compound	case	theory	remark	result
6L WSe₂ with layer sequence AbA–BcB–CaC–BcB–CaC–BcB (bottom to top)	stacking written from the bottom layer up, anion sites capitalized	DFT (LDA)	not checked against measurements; the LDA lacks long-range dispersion	interlayer binding energy per unit area per interface 12.44 meV/Å²
GaTe monolayer of the GaSe structure type on a polar single-layer α-In₂Se₃ substrate	1×1 to 1×1 matching with the polar layer strained, dipole pointing at GaSe-type GaTe on the fourfold side	optB86b-vdW	not checked against measurements; sensitive to the choice of valence shells	interlayer cohesive energy 19.35 meV/Å²; distance from the top atomic plane of the lower layer to the bottom atomic plane of the upper layer 3.120 angstrom
5-layer stack of WS₂ in AbA BcB CaC AcA CaC stacking	stacking written from the bottom layer up, anion sites capitalized	optB86b-vdW	not checked against measurements; this method probably binds layers somewhat too strongly	interlayer binding energy per unit area per interface 25.26 meV/Å²
ML WS₂ atop polar ML CuGaP₂Se₆	2x2 on 1x1, misfit strain in the polar layer, its P away from WS₂, Cu-free side at the interface	optB86b-vdW	not checked against measurements; sensitive to the choice of valence shells	interlayer cohesive energy 20.03 meV/Å²; distance from the top atomic plane of the lower layer to the bottom atomic plane of the upper layer 3.360 angstrom
4-layer GaS slab stacked AbbA BaaB AbbA BaaB from bottom to top	stacking written from the bottom layer up, anion sites capitalized	optB86b-vdW	not checked against measurements; this method probably binds layers somewhat too strongly	interlayer binding energy per unit area per interface 19.16 meV/Å²
an antiparallel bilayer of GaSe-type AlS on PtS2 sliding from AbC AccA to AbC BaaB stacking	sites lettered from the bottom, anions in capitals, strained to a common lattice	rev-vdW-DF2	not checked against measurements; this method probably binds layers somewhat too strongly	interlayer binding energy (in AbC AccA stacking) 18.09 meV/Å²; per-cell sliding energy barrier out of AbC AccA stacking 18.54 meV per unit cell; ΔE/A for sliding out of AbC AccA stacking 1.693 meV/Å²; interlayer sliding barrier for sliding away from AbC BaaB stacking 14.95 meV per unit cell
a bilayer of H-WSTe (S-W-Te from the bottom) sliding from AbA BaB to AbA CbC stacking	sites lettered from the bottom, anions in capitals	rev-vdW-DF2	not checked against measurements; rough, as the gap is nearly or fully closed; sensitive to the choice of valence shells	interlayer binding energy per unit area in the AbA BaB configuration 24.24 meV/Å²; barrier height ΔE for sliding out of the AbA BaB registry 33.05 meV per unit cell; sliding energy barrier per unit area from AbA BaB stacking 3.408 meV/Å²; interlayer sliding barrier starting from AbA CbC stacking 3.45 meV per unit cell; peak interlayer shear stress on sliding from AbA BaB stacking 677 MPa
ML PtSe₂/ML Ga₂Se₃ vdW heterostructure (Ga₂Se₃ in the polar α-In₂Se₃ phase)	1×1 stacked on 1×1, lattice mismatch accommodated by straining the polar layer, polarized away from PtSe₂ with its sixfold-coordinated side in contact	rev-vdW-DF2	not checked against measurements; sensitive to the choice of valence shells	interlayer cohesive energy 20.08 meV/Å²; distance from the top atomic plane of the lower layer to the bottom atomic plane of the upper layer 2.890 angstrom
bilayer of PtSSe (S-Pt-Se from the bottom) on GaS sliding from AbbA BcA to AbbA CaB stacking	stacking written from the bottom layer up, anion sites capitalized, lattice mismatch fully accommodated by strain	r2SCAN+rVV10	not checked against measurements	interlayer binding energy (in AbbA BcA stacking) 17.26 meV/Å²; sliding barrier out of AbbA BcA stacking 19.19 meV per unit cell; sliding barrier per area (out of AbbA BcA stacking) 1.718 meV/Å²; Eb for sliding from AbbA CaB stacking 16.63 meV per unit cell
HfS₂-supported PtSSe layer (Se-Pt-S bottom to top) under the AbC AcB → AbC BaC sliding transition	stacking written from the bottom layer up, anion sites capitalized, lattice mismatch fully accommodated by strain	rev-vdW-DF2	not checked against measurements; sensitive to the choice of valence shells	interlayer binding energy in AbC AcB stacking 18.83 meV/Å²; activation energy for interlayer sliding from AbC AcB stacking 23.20 meV per unit cell; sliding barrier per area out of AbC AcB stacking 2.041 meV/Å²; activation energy for interlayer sliding from AbC BaC stacking 5.44 meV per unit cell; peak interlayer shear stress out of AbC AcB stacking 403 MPa
6L MoS₂ with layer sequence AbA–BcB–CaC–BcB–CaC–BcB (bottom to top)	stacking written from the bottom layer up, anion sites capitalized	rev-vdW-DF2	not checked against measurements; this method probably binds layers somewhat too strongly	interlayer binding energy per unit area per interface 22.66 meV/Å²
5-layer stack of BN in Ab Ba Ac Ba Ab stacking	stacking written from the bottom layer up, anion sites capitalized	optB86b-vdW	not checked against measurements; this method probably binds layers somewhat too strongly	interlayer binding energy per unit area per interface 25.47 meV/Å²
bilayer of SnSSe (Se-Sn-S from the bottom) on GaSe sliding from AbbA BaC to AbbA CbA stacking	stacking written from the bottom layer up, anion sites capitalized, lattice mismatch fully accommodated by strain	DFT (LDA)	not checked against measurements; the LDA lacks long-range dispersion	interlayer binding energy (in AbbA CbA stacking) 10.51 meV/Å²